According to DFT (PBEsol), a 6-atom zinc cluster adsorbed on θ-TaN(0001) whose next N sites are all filled by NH (most stable structure located, not reacted with the substrate) (remark: the same calculation in r2SCAN+rVV10 missed its lab check; includes a change of depth between the clusters; an idealized termination) has a fragmentation energy, N → 3 + 3 atoms, both fragments adsorbed of 2.04 eV.